First-principles data

Task: estimate the DFT-PBE result for In7AlP2As6 in Pm (at 6 GPa).
Answer: average electron effective mass 0.03 mₑ

Task: estimate the revTPSS result for tetragonal KMgBi in #129.
Answer: average electron effective mass 0.07 mₑ

Q: What does r2SCAN+D3(BJ) give for hexagonal TlGaSSe in #187 (remark: doubtful: the gap is so narrow that the bands may be inverted)?
A: The average electron effective mass is 0.08 mₑ.

Q: What does DFT-PBEsol give for trigonal Mg2Cd4Se3Te3 in #156?
A: The average electron effective mass is 0.09 mₑ.

Q: What does LDA (VWN) give for hexagonal CdLa2P2Te in #187?
A: The average electron effective mass is 0.63 mₑ.

Task: estimate the DFT-r2SCAN result for orthorhombic gallium vanadate in #65.
Answer: average electron effective mass 0.82 mₑ

Q: What does DFT-PBEsol give for rhombohedral magnesium oxide in #166 ((0001) biaxial strain, ε = +0.5%)?
A: The average electron effective mass is 0.39 mₑ.

Task: estimate the DFT-PBE result for InNO4 in P3221.
Answer: average electron effective mass 0.33 mₑ

Task: estimate the DFT-r2SCAN result for orthorhombic Zr3N2O3 in #36 ((001) in-plane biaxial strain of -2.25%, no out-of-plane cell relaxation) (remark: doubtful).
Answer: average electron effective mass 1.11 mₑ

Q: What does DFT-PBE give for berlinite AlPO4 in P3121 (+2% biaxial strain in the (0001) plane)?
A: The average electron effective mass is 0.52 mₑ.

Task: estimate the DFT-PBEsol result for monoclinic ordered Cd0.25Zn0.75O in #8 (remark: doubtful: the gap is so narrow that the bands may be inverted).
Answer: average electron effective mass 0.07 mₑ

Q: What does DFT-PBE give for rhombohedral Bi3AlO6 in #146?
A: The average electron effective mass is 1.56 mₑ.

Q: What does DFT (LDA) give for CuAu-ordered GaP0.5As0.5 (remark: doubtful)?
A: The average electron effective mass is 0.31 mₑ.

Task: estimate the DFT-PBE result for KLaZr2O6 in I-42m (+4.5% biaxial strain in the (100) plane).
Answer: average electron effective mass 1.34 mₑ

Q: What does DFT-r2SCAN give for rhombohedral zinc metastannate in #155?
A: The average electron effective mass is 0.22 mₑ.

Task: estimate the DFT-PBEsol result for Hf2Zr2S7Se in Cm (remark: doubtful: the gap is so narrow that the bands may be inverted).
Answer: average electron effective mass 0.21 mₑ

Task: estimate the DFT-PBEsol result for monoclinic ordered Ga0.5Al1.5Se3 in #8.
Answer: average electron effective mass 0.17 mₑ

Q: What does mBJ give for Pb2HfZrO6 in P4/mmm (remark: doubtful)?
A: The average electron effective mass is 0.34 mₑ.

Task: estimate the DFT-PBEsol result for phenacite-type germanium nitride (uniaxial strain ∥ [0001]: +2.4%).
Answer: average electron effective mass 0.22 mₑ

Q: What does DFT-PBEsol give for trigonal lithium strontium orthosilicate in #152 (under +2.25% shear between [11-20] and [1-100])?
A: The average electron effective mass is 0.60 mₑ.

Task: estimate the PBE+D3(BJ) result for monoclinic Sn3GeSi2N8 in #6 ((010) biaxial strain, ε = +0.8%).
Answer: average electron effective mass 0.24 mₑ

Task: estimate the TPSS result for a two-dimensional crystal of CdInAlS4.
Answer: average electron effective mass 0.23 mₑ

Q: What does r2SCAN+rVV10 give for rhombohedral ordered Mg0.6Zn0.4O in #166 (under an applied pressure of 2 GPa)?
A: The average electron effective mass is 0.36 mₑ.

Q: What does RPBE give for rhombohedral Ga6AlP3As4 in #160?
A: The average electron effective mass is 0.20 mₑ.

Q: What does vdW-DF-cx give for tetragonal SiWO5 in #107 (remark: doubtful)?
A: The average electron effective mass is 1.06 mₑ.

Task: estimate the DFT-PBEsol result for ZnSeO3 in Pbca (+1.5% uniaxial strain along [100]) (remark: doubtful: the k-points may have missed a band edge, or a crossing of bands).
Answer: average electron effective mass 0.96 mₑ

Q: What does DFT-PBE give for trigonal Cu2ScGaO4 in #164?
A: The average electron effective mass is 0.44 mₑ.

Task: estimate the DFT-PBEsol result for rhombohedral CsLuS2 in #166.
Answer: average electron effective mass 0.42 mₑ

Q: What does rev-vdW-DF2 give for WMo3O12 in Pm (-1.5% biaxial strain in the (001) plane, other dimensions held)?
A: The average electron effective mass is 0.74 mₑ.

Task: estimate the LAK result for InAlN2 in Cm (+2.4% uniaxial strain along [010]).
Answer: average electron effective mass 0.22 mₑ

Q: What does DFT-PBE give for monoclinic YGaAlN3 in #4 (uniaxial strain ∥ [010]: +2.4%)?
A: The average electron effective mass is 0.90 mₑ.

Q: What does rSCAN give for a two-dimensional crystal of indium monosulfide (biaxial in-plane strain ε = -1%)?
A: The average electron effective mass is 0.37 mₑ.